Task: estimate the HSE06 result for a tantalum interstitial defect in 4H-SiC (4H polytype, charge +2, spin 1/2, about Cs symmetry, nucleus: C with 4 Si at 1.88 to 1.89 Å, 4.61 Å from the atom with the most spin, mean of 2 alike).
Answer: isotropic ¹³C hyperfine coupling constant 7.39 MHz, dipolar ¹³C hyperfine coupling constant T (A∥ = a_iso + 2T) 0.70 MHz, Voronoi spin population of the atom 0.007 electrons, s-orbital spin population in the atom's PAW sphere 0.001 electrons and local p-channel spin population (PAW-sphere projection) 0.003 electrons

Task: estimate the PBEsol on HSE06 geometries result for a substitutional beryllium atom adjacent to a substitutional tin atom in C (Fd-3m, No. 227) (charge +1, spin 1/2, about Cs symmetry, nucleus: C with 3 C at 1.52 to 1.56 Å, 1 Be at 1.70 Å and 1 Sn at 2.25 Å, 3.11 Å from the atom with the most spin, mean of 2 alike).
Answer: isotropic ¹³C hyperfine coupling constant 15.8 MHz, dipolar ¹³C hyperfine coupling constant T (A∥ = a_iso + 2T) 8.47 MHz and Voronoi spin population of the atom 0.066 electrons